Calculated properties

Q: What does DFT-r2SCAN give for Ca₃PdPt₈ (R3̄m)?
A: The states at the Fermi level per eV per atom of its element (Ca 3d) is 0.11, the states at the Fermi level per eV per atom of its element (Pd 4d) is 0.43 and the states at the Fermi level per eV per atom of its element (Pt 5d) is 0.69.

Q: What does DFT-r2SCAN give for LiSrPu₂N₄ (Cmcm)?
A: The states at the Fermi level per eV per atom of its element (Sr 4d) is 0.025, the states at the Fermi level per eV per atom of its element (Pu 6d) is 0.028, the states at the Fermi level per eV per atom of its element (Pu 5f) is 0.61 and the states at the Fermi level per eV per atom of its element (N 2p) is 0.070.

Q: What does DFT-r2SCAN give for Cu2ZrIn (Fm-3m)?
A: The states at the Fermi level per eV per atom of its element (Cu 3d) is 0.075, the states at the Fermi level per eV per atom of its element (Zr 4d) is 0.75, the states at the Fermi level per eV per atom of its element (In 5s) is 0.009 and the states at the Fermi level per eV per atom of its element (In 5p) is 0.19.

Task: estimate the DFT-r2SCAN result for Mg₁₄NiSn (Amm2).
Answer: states at the Fermi level per eV per atom of its element (Ni 3d) 0.48, states at the Fermi level per eV per atom of its element (Sn 5s) 0.069 and states at the Fermi level per eV per atom of its element (Sn 5p) 0.37

Task: estimate the DFT-r2SCAN result for DyVB4 (Pbam).
Answer: states at the Fermi level per eV per atom of its element (Dy 5d) 0.18, states at the Fermi level per eV per atom of its element (V 3d) 0.60 and states at the Fermi level per eV per atom of its element (B 2p) 0.052

Q: What does DFT-r2SCAN give for Sr₂MgCu₂ (Immm)?
A: The states at the Fermi level per eV per atom of its element (Sr 4d) is 0.70 and the states at the Fermi level per eV per atom of its element (Cu 3d) is 0.058.

Q: What does DFT-r2SCAN give for La₂Zn₂Ge (C2/m)?
A: The states at the Fermi level per eV per atom of its element (La 5d) is 0.47, the states at the Fermi level per eV per atom of its element (La 4f) is 0.047, the states at the Fermi level per eV per atom of its element (Zn 3d) is 0.005, the states at the Fermi level per eV per atom of its element (Ge 4s) is 0.014 and the states at the Fermi level per eV per atom of its element (Ge 4p) is 0.097.

Q: What does DFT-r2SCAN give for AgPd₂Se₃ (P3̄m1)?
A: The states at the Fermi level per eV per atom of its element (Ag 4d) is 0.018, the states at the Fermi level per eV per atom of its element (Pd 4d) is 0.033 and the states at the Fermi level per eV per atom of its element (Se 4p) is 0.073.